DFT results

Calculations on sample 7 of silicon contacted by amorphous Ti₀.₅₀Si₀.₅₀ with the Si atom at site 4 of plane 3 (adjacent to 1 Ti and 4 Si) replaced by In with PET-MAD (a learned potential, unrelaxed) yield a segregation energy E_seg from the bulk of -0.363 eV.